Calculated properties

tetragonal HfO4Sr2 in No. 138 / r²SCAN / electric field gradient V_zz at Sr 4.38 ×10²¹ V/m² / EFG asymmetry parameter η at the Sr site 0.99 / size of the Sr NMR quadrupolar coupling C_Q 32.3 MHz / max. NQR freq. (Sr) 4.93 MHz / electric field gradient V_zz at Hf 6.22 ×10²¹ V/m² / EFG asymmetry parameter η at the Hf site 0.26
monoclinic CdH6Li2Ru in No. 8 / r²SCAN / average Bader charge of Li 0.89 e / average Bader charge of Ru 0.04 e / average Bader charge of Cd 0.72 e / average Bader charge of H -0.42 e
tetragonal Ag4CuPd5 in No. 123 / r²SCAN / Re(ε) at 633 nm -7.0 / imaginary relative permittivity (2nk) at 633 nm 14
Pb2InPuBr8 in P2/m / r2SCAN+rVV10 / magnitude of the Pu spin magnetic moment with spin-orbit coupling 4.63 μ_B / total spin moment M_spin with spin–orbit coupling (SOC) 4.84 μB per formula unit
La2Pd3Si in Fmmm / r²SCAN / average volume of lanthanum atoms by Bader partitioning 22.0 Å^3 / average volume of palladium atoms by Bader partitioning 24.1 Å^3 / average volume of silicon atoms by Bader partitioning 19.2 Å^3
triclinic Cr4F9O3 in No. 1 / r2SCAN+U / opposite-spin valence band edge below the VBM 1.86 eV / energy separation between the spin-up and spin-down conduction band minima 1.53 eV
NiRh4ZnGa2 in P4/mmm / r²SCAN / electric field gradient V_zz at Ni 1.57 ×10²¹ V/m² / EFG asymmetry parameter η at the Ni site 0.00 / size of the Ni NMR quadrupolar coupling C_Q 6.15 MHz / max. NQR freq. (Ni) 3.07 MHz / electric field gradient V_zz at Rh 1.46 ×10²¹ V/m² / EFG asymmetry parameter η at the Rh site 0.49
orthorhombic LaSi2Y in No. 38 / r²SCAN / modulus of rigidity 51.8 GPa / Young's modulus 128 GPa / Poisson ratio (ν) 0.23 / density ρ 4.93 g/cc / bulk modulus −V(∂P/∂V) 79.2 GPa / universal anisotropic index 0.41
tetragonal Ag4In in No. 87 / r²SCAN / 4d-projected electron count per Ag site in the occupied bands 9.8 / occupied Ag 4d band center relative to the Fermi level -5.00 eV / 5s-projected electron count per In site in the occupied bands 1.4 / occupied In 5s band center relative to the Fermi level -5.94 eV / 5p-projected electron count per In site in the occupied bands 2.7 / occupied In 5p band center relative to the Fermi level -3.24 eV
ScPTe in Pmmn / r2SCAN+rVV10 / worst-axis ρ_0λ 450 ×10⁻¹⁶ Ω m²
cubic Co3Si in No. 221 / r2SCAN + spin-orbit coupling / μ₀M_spin 1.17 T
SrCr(PO4)2 in C2/m / r2SCAN+U / θ_CW 30 K